Simulation summary

Q: What does transition-state theory on r2SCAN+rVV10 give for the reaction [C4H9S]* + Mo(PhEt)2 → [C4H9S]Mo(PhEt)* + PhEt (Mo(PhEt)2 = bis(ethylbenzene)molybdenum) at a full inhibitor layer of butanethiol (bound by BuSH → C4H9S* + ½ H2; 6.1 per nm²) on clean tungsten (110) surface (1.48 nm² periodic slab, gas held at 10 Pa) (remark: not checked against measurements; a structure isn't fully relaxed; from a constrained structure, not a true saddle; its electronic state is in doubt; the final products' energy is unknown; with estimated vibrations)?
A: The log10 of the net rate per site in s⁻¹, ignoring competing reactions (150 °C) is -109.7, the log10 of the net rate per site in s⁻¹, ignoring competing reactions (250 °C) is -89.4 and the log10 of the net rate per site in s⁻¹, ignoring competing reactions (350 °C) is -75.5.

Q: What does transition-state theory on r2SCAN+rVV10 give for the reaction O-[C3H9Si]* + Al(iBu)3 → O-Al(iBu)2* + [C3H9Si]iBu (Al(iBu)3 = triisobutylaluminium) at a full inhibitor layer of (dimethylamino)trimethylsilane (bound by SiMe3(NMe2) + H* → SiC3H9* + C2H7N; 2.8 per nm²), less one molecule per cell, on amorphous SiO2 with 4.1 OH per nm² (1.45 nm² cell, gas at 10 Pa) (remark: not checked against measurements; includes a rearrangement of the surface; one patch of a glass that a learned potential made; the slab has a lower form; with estimated vibrations)?
A: The log10 of the net rate per site in s⁻¹, ignoring competing reactions (150 °C) is -21.6, the log10 of the net rate per site in s⁻¹, ignoring competing reactions (250 °C) is -18.2 and the log10 of the net rate per site in s⁻¹, ignoring competing reactions (350 °C) is -15.9.

Task: estimate the transition-state theory on optB88-vdW//r2SCAN+rVV10 result for the reaction HfCp(OMe)3 → Hf(C5H5)(OMe)2* + OMe* (HfCp(OMe)3 = (cyclopentadienyl)trimethoxohafnium) at a full inhibitor layer of aniline (bound by aniline → C6H6N* + ½ H2; 5.4 per nm²), less one molecule per cell, on bare Cu(111) (1.48 nm² cell, gas at 10 Pa) (remark: not checked against measurements; a structure isn't fully relaxed; from a constrained structure, not a true saddle; the final products' energy is unknown; with estimated vibrations).
Answer: log10 of the net rate per site in s⁻¹, ignoring competing reactions (150 °C) -26.0, log10 of the net rate per site in s⁻¹, ignoring competing reactions (250 °C) -21.8 and log10 of the net rate per site in s⁻¹, ignoring competing reactions (350 °C) -18.9

Q: What does transition-state theory on optB88-vdW//r2SCAN+rVV10 give for the reaction O-[C3H9Si]* + HfCp(OMe)3 → O-Hf(C5H5)(OMe)2* + [C3H9Si]OMe (HfCp(OMe)3 = (cyclopentadienyl)trimethoxohafnium) at a full inhibitor layer of (dimethylamino)trimethylsilane (bound by SiMe3(NMe2) + H* → SiC3H9* + C2H7N; 2.5 per nm²), less one molecule per cell, on amorphous HfO2 with 6.7 OH/nm² (1.19 nm² periodic slab, gas held at 10 Pa) (remark: not checked against measurements; from a constrained structure, not a true saddle; one patch of a glass that a learned potential made; with estimated vibrations)?
A: The log10 of the net rate per site in s⁻¹, ignoring competing reactions (150 °C) is -2.8, the log10 of the net rate per site in s⁻¹, ignoring competing reactions (250 °C) is -3.2 and the log10 of the net rate per site in s⁻¹, ignoring competing reactions (350 °C) is -3.7.

Q: What does transition-state theory on rev-vdW-DF2//r2SCAN+rVV10 give for the reaction [C4H11O3Si]* + HfCl4 → Cl* + [C4H11O3Si]HfCl3* at a full inhibitor layer of butyltrihydroxysilane (bound by Si(nBu)(OH)3 → SiC4H11O3* + ½ H2; 5.1 per nm²), less one molecule per cell, on clean ruthenium (0001) surface (1.57 nm² periodic slab, gas held at 10 Pa) (remark: not checked against measurements; a higher saddle may lie on the way; from a constrained structure, not a true saddle; the product can fall back, so it assumes a further step that takes 1 s; the reference layer relaxed to a lower form; the top may be a constrained point on the way into the layer; with estimated vibrations)?
A: The log10 of the net rate per site in s⁻¹, ignoring competing reactions (150 °C) is -7.2, the log10 of the net rate per site in s⁻¹, ignoring competing reactions (250 °C) is -6.3 and the log10 of the net rate per site in s⁻¹, ignoring competing reactions (350 °C) is -7.1.

Q: What does transition-state theory on rev-vdW-DF2//r2SCAN+rVV10 give for the reaction MoO2(acac)2 → C10H13MoO6* + H* (by C-H scission, on the surface's metal atoms; MoO2(acac)2 = bis(acetylacetonato)dioxomolybdenum) on pristine TiN(100) (1.78 nm² periodic slab, gas held at 10 Pa) (remark: this method missed its lab check on sticking probabilities; assumes that the H is carried off; crowded by its periodic images; the adsorbed molecule has a nearly broken bond; with estimated vibrations)?
A: The log10 of the net rate per site in s⁻¹, ignoring competing reactions (150 °C) is -0.7, the log10 of the net rate per site in s⁻¹, ignoring competing reactions (250 °C) is 1.7, the log10 of the net rate per site in s⁻¹, ignoring competing reactions (350 °C) is 3.3 and the log10 of the net rate per site in s⁻¹, ignoring competing reactions (450 °C) is 3.9.

Q: What does transition-state theory on r2SCAN+rVV10 give for the reaction Hf(NEtMe)4 → C12H31HfN4* + H* (by C-H scission, on the surface's metal atoms; Hf(NEtMe)4 = tetrakis(ethylmethylamido)hafnium) on (2×1)-O/Mo(110) with 1/2 ML of O at 3-fold sites (1.12 nm² periodic slab, gas held at 10 Pa) (remark: this method missed its lab check on sticking probabilities; assumes that the H is carried off; crowded by its periodic images; other bonds change too; with estimated vibrations)?
A: The log10 of the net rate per site in s⁻¹, ignoring competing reactions (150 °C) is 4.1, the log10 of the net rate per site in s⁻¹, ignoring competing reactions (250 °C) is 4.1, the log10 of the net rate per site in s⁻¹, ignoring competing reactions (350 °C) is 4.0 and the log10 of the net rate per site in s⁻¹, ignoring competing reactions (450 °C) is 4.0.

Task: estimate the transition-state theory on optB88-vdW//r2SCAN+rVV10 result for the reaction O-H* + MoCl5 → O-MoCl4* + HCl at a full inhibitor layer of phenylphosphonic acid (bound by PhPO3H2 + OH* → PC6H6O3* + H2O; 3.6 per nm²), less one molecule per cell, on amorphous Al2O3 with 7.2 OH/nm² (1.11 nm² periodic slab, gas held at 10 Pa) (remark: not checked against measurements; one patch of a glass that a learned potential made; the slab has a lower form; with estimated vibrations).
Answer: log10 of the net rate per site in s⁻¹, ignoring competing reactions (250 °C) -2.4, log10 of the net rate per site in s⁻¹, ignoring competing reactions (400 °C) -2.4 and log10 of the net rate per site in s⁻¹, ignoring competing reactions (550 °C) -2.4

Task: estimate the transition-state theory on r2SCAN+rVV10 result for the reaction Si-H* + SiCl4 → Si-Cl* + SiHCl3 on Si0.5Ge0.5(100)-(2×1), with one H on each dimer atom (1.22 nm² cell, gas at 10 Pa) (remark: this method missed its lab check on sticking probabilities; one random arrangement of the alloy; with estimated vibrations).
Answer: log10 of the net rate per site in s⁻¹, ignoring competing reactions (150 °C) -15.6, log10 of the net rate per site in s⁻¹, ignoring competing reactions (250 °C) -12.6, log10 of the net rate per site in s⁻¹, ignoring competing reactions (350 °C) -10.5 and log10 of the net rate per site in s⁻¹, ignoring competing reactions (450 °C) -9.0